{"formula": "KCsB6H6", "sg": "F-43m", "xc": "revPBE", "remark": "doubtful: it includes the strain energy of another functional's geometry", "ΔE_mix vs. Fm-3m KB3H3 and Fm-3m CsB3H3 [meV/atom]": 6.382}